Y3Si5 on top of Ge (111); r²SCAN; interfacial energy γ -0.384 J/m^2